First-principles data

crystal, symmetry, method, energy of mixing from InGa3PAs3 and InGa3PSb3 in the Pmm2 structure [meV/atom]
InGa3PSbAs2, Pmm2, r²SCAN+D3(BJ), 3.292